r2SCAN+SOC predicts that orthorhombic YAuSSe in #35 has a volume of 22.8 Å³/atom. DFT (PBEsol) predicts that rhombohedral CdIn2SnO6 in #146 (+3% [1-100] uniaxial strain) (remark: without LO-TO splitting) has a highest zone-center phonon frequency of 591 cm-1. PBE0 predicts that Zn2SSe in P3m1 (+1.5% uniaxial strain along [0001]) has a theoretical band gap of 3.23 eV. PET-OMAD-S (machine-learned potential) predicts that hexagonal ScInS2 in #194 (-3% (0001) biaxial strain) has a lowest optical phonon at the zone centre (negative if imaginary) of 39.22 cm⁻¹. LAK predicts that rhombohedral Al4BP5 in #160 (remark: doubtful: it includes the strain energy of another functional's geometry) has a formation energy of -0.53 eV/atom. PET-MAD-S 1.6 (machine-learned potential) gives orthorhombic ScRhCuAu in #47 a formation energy of -0.63 eV/atom. TM predicts that cubic Co2GaGe in #225 (+4.5% (001) biaxial strain) has a net magnetic moment of 0.33 μB/atom. DFT (PBEsol) gives orthorhombic BaAgSO in #47 a volume of 21.3 Å³/atom.